Calculated properties

1T-PtS2 (P-3m1) (+4.5% shear strain between [11-20] and [0001]) was studied in r²SCAN+D3(BJ), where its energy relative to the unstrained structure equals 3.103 meV per atom and its τ equals 1.186 GPa. BaZrO3 (I4/mcm) (+2.25% shear strain between [110] and [001]) was studied in r²SCAN, where its energy relative to the unstrained structure equals 2.084 meV per atom and its τ equals 1.991 GPa. Within r²SCAN, MgAl2O4 (Cmcm) (+3.6% biaxial strain in the (001) plane) (remark: doubtful) is found to have an energy relative to the unstrained structure of 30.08 meV per atom. Within MACE-MPA-0 (machine-learned potential), Zn4Cd6SeSTe8 (P1) (-0.5% biaxial strain in the (001) plane) is found to have an energy relative to the unstrained structure of 0.271 meV per atom and an avg. in-plane stress (+ = tension) of -0.272 GPa. Within MACE-MPA-0 (machine-learned potential), Fe2CoNi (No. 123) ((110)-plane biaxial strain: -4.5%) is found to have an energy relative to the unstrained structure of 61.42 meV per atom and an avg. in-plane stress (+ = tension) of -20.62 GPa. CdZnO2 (P3m1) (-1% uniaxial strain along [1-100]) was studied in PBEsol, where its energy relative to the unstrained structure equals 0.350 meV per atom and its σ_uniaxial (tensile > 0) equals -0.716 GPa. Within PBEsol, platinum(II) sulfide (PtS) (No. 131) ((001) in-plane biaxial strain of +1.5%, no out-of-plane cell relaxation) is found to have an energy relative to the unstrained structure of 6.104 meV per atom and an avg. in-plane stress (+ = tension) of 3.946 GPa. LiAgCrO4 (I-4) (+3.6% uniaxial strain along [001]) was studied in WC, where its energy relative to the unstrained structure equals 1.367 meV per atom, its σ_uniaxial (tensile > 0) equals 0.877 GPa and its median optical excitation energy equals 5.116 eV.